Calculated properties

Within HSE, WC (space group Fm-3m) is found to have a density of states within about 0.2 eV of the Fermi energy of 0.463 states/eV per atom.

Within r²SCAN, CuGa2AsTe2 (space group I-4m2) is found to have a formation energy of -0.36 eV/atom.

ordered Cd0.6Mg0.4Se0.2Te0.8 (space group I-4m2) (at 1 GPa) was studied in HSE, where its computed minimum vertical band gap equals 1.984 eV.

Within MS-PBEl, CaZn2Al2 (space group I4/mmm) is found to have a density of states within about 0.2 eV of the Fermi energy of 0.337 states/eV per atom.

Within HISS, CeSnO4 (space group P4/mmm) (-4.5% biaxial strain in the (001) plane) (remark: without LO-TO splitting) is found to have a top zone-centre optical mode of 703 1/cm.

Within r²SCAN, ordered CaS0.75Se0.25 (space group P4/mmm) (at 0.5 GPa) is found to have a lattice parameter along the a axis of 4.062 angstrom, a lattice parameter c of 11.48 angstrom, a mass density of 2.942 g/cm³ and an average distance from each atom to its closest neighbor of 2.838 angstrom.

PoTeSe4 (space group P2/m) (+5.4% shear strain between [100] and [010]) was studied in BEEF-vdW, where its strain energy per atom equals 6.870 meV atom⁻¹ and its shearing stress (τ) equals 1.278 GPa.

CdHg4S2Se3 (space group R3m) was studied in r2SCAN+rVV10, where its formation energy equals -0.34 eV/atom.